Au₂HPS₄ (space group P1, no. 1) by GGA-PBEsol → calculated bandgap 1.67 eV
ordered Ge₀.₂Si₀.₈C (space group I-4, no. 82), using the SnSi₄C₅ cell parameters by GFN1-xTB (tight binding) → calculated bandgap 2.10 eV